Simulation summary

compound	case	functional	remark	initial-state O 1s binding-energy shift (relative to its element's mean in the defect-free film) [eV]	initial-state O 1s binding-energy shift (relative to the same atom without the defect) [eV]
amorphous InGaZnO4 of low density (5.24 g/cm³)	O atom (bonded to 2 In and 1 Ga; 3.65 Å from the defect) at an O vacancy (charge 0; the missing O was bonded to 1 In and 3 Zn; nearest metals Zn at 1.8 Å, In at 1.9 Å, Zn at 2.3 Å and Zn at 2.7 Å)	r²SCAN	not checked against measurements; a learned potential made the glass; with the core hole its sign may differ	-0.63	-0.29